First-principles data

1. W on Ga's site with added F near the interface of amorphous HfO2 on amorphous InGaZnO4, 2.8 Å into the amorphous InGaZnO4 from interface 1: r2SCAN (remark: one site in one model; a lower state of another sort isn't counted; its depth differs with its charge; not checked against measurements) binding energy (positive if bound) relative to interstitial F 5.0 Å into the amorphous InGaZnO4 (Fermi level at the VBM of amorphous InGaZnO4) 0.67 eV, binding energy (positive if bound) relative to interstitial F 5.0 Å into the amorphous InGaZnO4 (Fermi level at mid-gap of amorphous InGaZnO4) 0.67 eV, binding energy (positive if bound) relative to interstitial F 5.0 Å into the amorphous InGaZnO4 (Fermi level at the CBM of amorphous InGaZnO4) 0.67 eV
2. wurtzite Al0.67Sc0.33N(0001) capacitor with short-circuited Mo(110) electrodes, 8 cation planes thick, ordered alloy with zigzag chains of the rarer cation, bcc Mo strained to fit the film, single domain, with Y in place of all the outermost cations at its top interface, polarized toward the top interface: LDA on r2SCAN+rVV10 geometries (remark: not checked against measurements; an interface reacted) out-of-plane electric field in the film (negative if it opposes the polarization) 3.1 MV/cm
3. adsorbate-free InP(110), etch step *PH2 + *PH → *P + PH3(g) (PH3 forming from PH2 and a neighbouring PH; once the site has reacted with 3 HBr), in-plane supercell area: 1.47 nm2: r2SCAN+rVV10 (remark: not checked against measurements; other bonds change too; the initial surface may have a lower form; the reference surface relaxed to a lower form) reaction energy (to the separated products) 1.76 eV, reaction energy (to the separated products, at the best site found) 1.02 eV
4. amorphous oxide of Ga and Zn in the atomic ratio 2:1, Ga atom (neighbours O at 1.86, 1.97, 2.04 and 2.09 Å; H at 1.60 Å; nearest metal Zn at 2.91 Å; 1.6 Å from the defect) at an O vacancy holding two H (charge 0; as two H on metals; the missing O was bonded to 2 Ga and 2 Zn; nearest metals Zn at 1.7 Å, Ga at 2.0 Å, Ga at 2.2 Å, Zn at 2.4 Å and Zn at 3.5 Å): HSE06 ΔSCF on r2SCAN geometries (remark: not checked against measurements; a learned potential made the glass) core-level Ga 2p binding-energy shift (relative to its element's mean in the defect-free film) -0.10 eV
5. 4H-carborundum (No. 186), vanadium at the silicon position next to gallium at the silicon position, minimum-energy configuration at every charge state: r2SCAN (remark: not checked against measurements) lowest principal value of the elastic dipole (positive if it expands the crystal) (charge -1, Fermi level at the valence band top) 9.4 eV, middle principal value of the elastic dipole (positive if it expands the crystal) (charge -1, Fermi level at the valence band top) 11.1 eV, highest principal value of the elastic dipole (positive if it expands the crystal) (charge -1, Fermi level at the valence band top) 14.3 eV
6. amorphous indium gallium zinc oxide with an atomic ratio of In:Ga:Zn = 3:1:1, O atom (of a hydroxyl; neighbours In at 2.12 Å (which has 6 O), In at 2.25 Å (5 O), In at 2.61 Å (6 O); H at 0.978 Å; 0.98 Å from the defect) at an O vacancy holding two H (charge +2; as one H on metal and a hydroxyl; the missing O was bonded to 1 In and 2 Ga; nearest metals Ga at 1.9 Å, Ga at 2.2 Å, In at 2.8 Å, In at 3.4 Å and In at 3.5 Å): LAK on r2SCAN geometries (remark: such values missed their lab check; a learned potential made the glass) quadrupole coupling C_Q of ¹⁷O -5.48 MHz, field-gradient asymmetry η 0.27
7. clean (010)-oriented NiSi surface (Pnma convention, b shorter than a and c), Si atom (bonded to 2 H and 2 N, and to 2 Ni of the surface) of intact adsorbed SiH2(NEt2)2, surface concentration Γ = 0.44 nm⁻²: r2SCAN+rVV10 (remark: the thin slab distorts; the surface is metastable, as it has a lower form) height above the adsorbate-free surface's top heavy atom 2.0 Å
8. (0001) surface of β-Si3N4 bearing 6.0 NH2 and 6.0 NH per square nanometer, band of the N-H stretch of hydrogen-bonded NH2 bonded to Hf and Si (one mode per cell) at the reacting site after the step N-H* + HfI4 → N-HfI3* + HI, slab model with a cell area of 1.5 nm²: r2SCAN+rVV10 (remark: not checked against measurements; the product may have lower forms) infrared intensity (per cell, field normal to the surface) 17 km/mol
9. RuAl(110)/FE-ZrO2(001) (Pca2_1)/RuAl(110) junction at zero bias (short circuit), 8 cation planes thick, CsCl-type RuAl strained to fit the film, abrupt single-domain model, polarization counted from cubic fluorite, polarized from bottom to top, with one O moved from the film's outermost layer into the electrode at the bottom interface, one per 80 Å², neutral cell: r2SCAN+rVV10 (remark: not checked against measurements) number of electrons that the defect gives the bottom electrode's own atoms (Bader) -0.52, number of electrons that the defect gives the top electrode's own atoms (Bader) 0.19, Bader charge of the moved O -1.42 e, depth of the moved O past the electrode's first metal plane 0.91 Å
10. a shorted capacitor of polar (Pca21) Hf0.5Zr0.5O2 (001) between Ti-ended TiN(111) electrodes, 8 cation planes thick, ordered alloy, rock-salt TiN strained to fit the film, abrupt single-domain model, polarization counted from cubic fluorite, with W in place of all the outermost cations and 1 O added for each outermost cation at its top interface, polarized away from the top interface: LDA on r2SCAN+rVV10 geometries (remark: the same calculation in HSE06 missed its lab check; the film became distorted at an interface) electron barrier (interface that the polarization points away from) 1.91 eV, electron barrier (interface that the polarization points toward) 0.24 eV, hole barrier (interface that the polarization points away from) 2.06 eV, hole barrier (interface that the polarization points toward) 3.73 eV
11. (0001) face of bare cobalt, ordered monolayer of the thiol C6H5F9S (R-SH → RS* + ½ H2, R = 1H,1H,2H,2H-perfluorohexyl), Γ = 3.81 molecules nm⁻², 2/cell: r2SCAN+rVV10 on rev-vdW-DF2 geometries (remark: not checked against measurements) reaction energy per molecule (from the uncoated surface and the gas, negative if favourable) -2.24 eV, work function of the uncoated surface 5.12 eV
12. polar orthorhombic (Pca21) HfO2 with Sn on 6.25% of the cation sites, (111) film at +2% biaxial strain, one quasi-random Hf30Sn2O64 cell, uniform polarization reversal with the polar and spacer layers swapping roles: LDA (remark: not checked against measurements) switching barrier 80.3 meV per formula unit, energy of the reversed state relative to the start, with the dopants left in place 0.0 meV per formula unit, spontaneous polarization (half the charge switched along c) 49.7 μC/cm²